According to r2SCAN+D3(BJ), monoclinic Cu₃Ga₃Se₄Te₂ (Cm, #8) has a mean distance d_avg of the 4 nearest atoms from the Cu site of 2.518 angstrom.